DFT results

orthorhombic NbPd<sub>5</sub> (space group Cmmm) | DFT-r2SCAN | E<sub>form</sub> -0.36 eV atom⁻¹
tetragonal Sr<sub>2</sub>Ag<sub>4</sub>Zn<sub>3</sub>Al (space group P-4m2) | DFT-r2SCAN | E<sub>form</sub> -0.21 eV atom⁻¹
La2MnGe3 (space group Pmm2) | DFT-r2SCAN | E<sub>form</sub> -0.72 eV atom⁻¹
hexagonal AgBiO<sub>2</sub> (space group P6<sub>3</sub>/mmc) | DFT-r2SCAN | E<sub>form</sub> -0.76 eV atom⁻¹